| formula | case | functional | Cr-O internuclear distance to the outgoing ligand in the undissociated reactant [Å] | total Wiberg-Mayer bond order to the dissociating ligand | atoms-in-molecules (AIM) charge on the leaving ligand in the reactant [e] | non-ZPE-corrected dissociation energy to fragments in their unrelaxed geometries [kJ/mol] |
|---|---|---|---|---|---|---|
| gas-phase reaction Cr(thd)3 → Cr(thd)2 + thd | thd: 2,2,6,6-tetramethyl-3,5-heptanedionato | PBE0-D3(BJ) | 1.962 | 0.80 | -0.65 | 504 |